DFT results

Q: What does r2SCAN give for an As vacancy near the interface of Al2O3 on cation-terminated In0.5Ga0.5As(001) (7.9 Å into the In0.5Ga0.5As from interface 2, the lower cation-terminated (001) face of In0.5Ga0.5As against Al2O3, at a site bonded to 2 Ga + 2 In) (remark: one site in one model; one charge is only metastable; the defect moves or rebonds away from this site; not converged with the cell's size; the same calculation in HSE06 missed its lab check)?
A: The transition level above valence band of In0.5Ga0.5As (-1/-3) is 0.79 eV.